Simulation summary

Crystal; Symmetry; Case; Functional; Result
InZn2AgSe4(001); I-42m, tetragonal; -; the study of adsorption in HSE06+D4 (starting from r2SCAN's structures); "adsorption energy ΔE_O calculated with HSE06+D4 2.40 eV; adsorption energy ΔE_S calculated with HSE06+D4 0.74 eV; HSE06-D4 adsorption energy of O relative to that of S 1.67 eV"
Pt2PdY(111); P4/mmm, tetragonal; -; the study of adsorption in HSE06+D4 (starting from r2SCAN's structures); adsorption energy ΔE_O calculated with HSE06+D4 0.49 eV
GaMnO3(100); P-1, triclinic; slab: large; the study of adsorption in HSE06+D4 (starting from r2SCAN's structures); adsorption energy ΔE_O calculated with HSE06+D4 3.90 eV
Sc2GaAs; Cmcm; (010) surface; the study of adsorption in HSE06+D4 (starting from r2SCAN's structures); adsorption energy ΔE_O calculated with HSE06+D4 0.01 eV